Within DFT (r2SCAN), one impact of a neutral 25 eV Ne atom on Si(100)-(2×1):Cl with one Cl per dimer Si atom (at normal incidence onto a 0 K slab, aimed 0.1 Å from the highest Si, flight line 0.75 Å from Cl (height 1.9 Å above the top) and 0.10 Å from Si (at the top)) (remark: not checked against measurements; one trajectory, not a mean) is found to have a lasting energy change (of the relaxed slab and whatever left it, at rest, over the untouched slab and the free projectile) of 7.08 eV.
Within PBEsol on r²SCAN geometries, one impact of a neutral 35 eV Ar atom on (2×1)-reconstructed Si0.5Ge0.5(100) surface with every dimer atom capped by a single Cl (at normal incidence onto a 0 K slab, aimed 0.1 Å from the highest Si, flight line 0.64 Å from Cl (height 1.9 Å above the top) and 0.10 Å from Si (at the top)) (remark: not checked against measurements; the slab is thin for this impact; one trajectory, not a mean) is found to have a lasting energy change (of the relaxed slab and whatever left it, at rest, over the untouched slab and the free projectile) of 4.50 eV.